Relaxed structures from a DFT study of these cases:
- a Ga dangling bond (backed by two As and one O) with added F near the interface of Al2O3 on Ga-terminated GaAs(001)
- a Ga dangling bond (backed by two As and one O) near the interface of Al2O3 on Ga-terminated GaAs(001)

They can include metastable forms and reference structures, such as a clean host or a free molecule. Learned potentials proposed many of the starting structures, and made any amorphous part.

A periodic cell (Al56As48FGa56HO95), relaxed in r2SCAN:
257
Lattice="11.3358 0 0 0 11.3358 0 -0.0466 0.1965 31.2178" pbc="T T T"
O 1.778 4.138 0.219
Ga 8.673 8.706 0.17
Ga 2.598 8.81 0.206
Ga 8.155 2.752 0.269
Ga 5.774 5.532 0.325
Ga 0.15 11.244 0.306
Ga 5.258 0.474 0.47
Ga 2.867 2.924 0.962
As 9.827 4.287 1.385
As 1.281 7.15 1.474
As 7.076 7.264 1.499
As 4.113 10.045 1.696
As 9.917 10.052 1.746
As 1.351 1.339 1.901
As 6.968 1.439 1.873
As 4.378 4.437 1.966
Ga 8.472 5.725 2.921
Ga 11.228 2.952 2.997
Ga 2.704 5.83 3.049
Ga 5.62 8.598 3.01
Ga 11.313 8.52 3.055
Ga 8.46 0.03 3.2
Ga 5.715 2.948 3.329
Ga 2.794 11.338 3.283
As 9.866 1.536 4.52
As 1.347 4.322 4.464
As 9.872 7.1 4.452
As 4.182 7.206 4.478
As 7.021 9.934 4.544
As 4.224 1.478 4.613
As 7.153 4.405 4.577
As 1.346 9.905 4.587
Ga 11.281 0.066 5.926
Ga 2.763 2.908 5.945
Ga 11.286 5.718 5.916
Ga 5.61 5.77 5.909
Ga 8.466 8.501 5.919
Ga 5.645 0.048 5.993
Ga 8.495 2.923 5.987
Ga 2.802 8.551 5.989
As 4.22 4.314 7.341
As 9.882 9.95 7.335
As 1.371 1.457 7.37
As 7.071 1.482 7.382
As 9.909 4.312 7.397
As 1.374 7.116 7.371
As 7.039 7.127 7.378
As 4.219 9.969 7.399
Ga 5.635 2.894 8.788
Ga 11.301 2.867 8.796
Ga 2.798 5.698 8.772
Ga 8.457 5.699 8.801
Ga 5.635 8.549 8.802
Ga 11.302 8.55 8.79
Ga 2.796 11.377 8.808
Ga 8.488 11.368 8.765
As 9.9 1.424 10.211
As 4.228 1.463 10.21
As 1.38 4.286 10.19
As 4.215 7.106 10.196
As 9.874 7.123 10.211
As 1.398 9.938 10.247
As 7.082 9.962 10.189
As 7.065 4.276 10.253
Ga 2.785 2.875 11.599
Ga 5.638 5.729 11.638
Ga 11.298 5.693 11.613
Ga 8.461 8.537 11.633
Ga 5.677 11.37 11.6
Ga 8.488 2.807 11.656
Ga 2.801 8.466 11.665
Ga -0.013 11.375 11.66
As 9.936 4.235 13.045
As 4.168 4.317 13
As 4.312 9.888 12.984
As 7.06 1.405 13.099
As 1.42 1.473 13.064
As 1.358 7.039 13.103
As 7.026 7.166 13.086
As 9.919 9.905 13.051
Ga 2.89 11.297 14.317
Ga 5.54 2.885 14.372
Ga 8.454 5.653 14.358
Ga 11.313 8.506 14.523
Ga 8.508 11.262 14.49
Ga 0.07 2.923 14.558
Ga 2.79 5.628 14.556
Ga 5.61 8.557 14.614
As 6.921 4.343 15.737
As 4.281 1.34 15.756
As 9.923 1.425 15.814
As 1.603 9.873 15.775
As 9.862 6.943 15.87
As 4.004 7.211 15.98
As 7.191 9.871 16.086
As 1.551 4.185 16.179
Ga 0.273 0.12 16.954
Ga 8.362 2.873 16.96
Ga 5.61 5.879 17.133
Ga 5.933 0.287 17.24
Ga 0.201 5.92 17.375
Ga 8.234 7.957 17.39
Ga 2.814 2.219 17.49
Ga 2.626 8.529 17.808
O 7.111 1.741 17.894
O 0.905 7.664 17.939
O 1.416 1.115 18.142
O 6.631 7.168 18.065
O 9.128 3.967 18.151
O 11.219 10.385 18.439
F 4.646 4.967 18.605
O 4.828 11.043 18.607
O 4.104 2.388 18.832
Al 11.115 8.695 18.845
O 9.438 8.05 18.871
O 11.305 5.256 19.071
O 4.127 8.007 19.083
O 2.372 9.92 19.211
Al 7.4 2.238 19.596
Al 10.085 3.895 19.601
Al 1.168 11.256 19.556
Al 5.96 7.58 19.77
Al 4.907 0.979 19.891
Al 4.096 9.741 19.874
Al 4.502 3.712 20.041
O 9.094 2.284 20.085
O 6.504 3.764 20.061
O 6.688 0.754 20.272
O 0.355 3.23 20.311
Al 1.25 4.918 20.32
O 1.816 6.722 20.388
O 7.53 6.845 20.397
O 6.029 9.292 20.406
Al 8.98 7.758 20.617
O 11.217 8.648 20.644
O 10.879 11.341 20.736
O 2.966 4.452 20.834
Al 7.402 5.137 20.835
Al 3.471 7.079 20.847
O 9.173 4.801 20.906
O 5.113 6.375 20.904
O 1.869 0.914 20.966
O 4.203 11.133 21.057
O 4.535 2.287 21.175
O 8.665 9.41 21.158
Al 7.196 10.552 21.171
Al 9.707 1.202 21.263
O 3.662 8.731 21.404
Al 0.526 7.167 21.54
Al 0.899 2.227 21.62
Al 10.328 9.924 21.629
Al 3.381 1.183 21.907
O 0.394 5.319 21.853
O 8.506 0.332 22.128
O 9.92 7.111 22.079
O 10.724 1.925 22.536
O 6.917 5.213 22.525
Al 10.008 5.239 22.476
Al 4.938 9.356 22.464
O 3.32 6.505 22.737
O 2.148 2.776 22.765
Al 2.92 4.565 22.787
O 6.388 10.439 22.826
Al 5.359 6.206 22.909
O 6.048 7.956 22.972
O 0.975 7.787 23.126
O 6.699 2.104 23.264
O 4.61 4.415 23.291
O 10.721 9.829 23.339
O 9.031 3.861 23.388
O 3.956 0.714 23.503
Al 7.237 3.791 23.514
Al 7.644 0.393 23.717
Al 2.639 7.83 23.786
O 3.7 9.349 23.839
Al 10.61 7.628 23.918
Al 9.87 2.451 24.002
O 10.595 5.845 24.105
Al 7.159 8.852 24.069
Al 5.309 1.59 24.205
O 1.454 0.773 24.285
O 2.122 4.477 24.482
O 8.232 10.209 24.499
Al 0.332 10.767 24.518
Al 1.584 2.654 24.588
Al 3.025 10.894 24.586
O 8.761 7.837 24.67
O 8.768 1.4 24.828
O 5.169 6.335 24.778
O 11.181 3.116 24.939
O 6.677 4.205 25.114
Al 4.865 4.523 25.103
O 6.407 0.527 25.21
O 1.674 9.829 25.175
O 4.537 2.697 25.311
Al 10.803 4.795 25.459
O 2.281 7.207 25.478
Al 9.443 9.429 25.52
O 10.977 8.227 25.617
O 6.096 8.967 25.566
O 10.523 10.845 25.847
Al 2.239 5.465 25.981
O 3.984 11.449 26.009
Al 5.724 7.3 26.132
Al 1.306 8.494 26.26
Al 7.774 1.177 26.408
O 2.027 2.377 26.378
O 9.313 5.119 26.373
Al 5.641 10.524 26.357
O 3.81 4.9 26.541
Al 8.856 7.11 26.508
Al 3.716 1.826 26.571
Al 7.479 4.568 26.646
O 7.219 6.486 26.644
O 0.622 5.231 26.722
O 7.908 2.814 27.026
O 8.798 8.919 27.091
O 4.6 7.23 27.496
O 6.661 0.176 27.606
Al 10.522 11.132 27.574
O 9.046 0.714 27.819
Al 0.858 2.331 27.761
O 2.09 9.003 27.79
O 4.84 9.835 27.84
O 6.078 4.517 27.855
O 0.696 0.581 28.014
O 10.655 3.173 27.982
O 9.835 6.918 28.007
Al 10.325 5.179 28.147
O 4.367 1.752 28.191
Al 4.543 5.536 28.193
Al 8.991 2.675 28.436
Al 3.77 8.523 28.376
O 10.987 9.712 28.486
Al 4.838 11.352 28.712
Al 9.621 8.572 28.758
O 8.661 4.502 28.867
Al 1.436 10.374 28.892
O 3.051 5.368 29.025
O 1.848 2.855 29.121
O 3.035 11.328 29.247
Al 7.677 11.472 29.218
Al 6.965 4.866 29.333
Al 3.15 1.754 29.505
O 0.108 5.385 29.568
O 5.7 6.069 29.731
O 8.416 9.855 29.719
Al 1.728 4.606 29.754
O 8.265 1.858 29.887
O 3.561 8.451 30.064
O 5.99 11.47 30.062
H 10.769 0.941 30.398
O 9.796 7.745 30.473
O 1.2 10.144 30.679
O 3.938 1.983 31.044
O 6.875 4.229 30.966
Ga 10.87 6.275 31.139
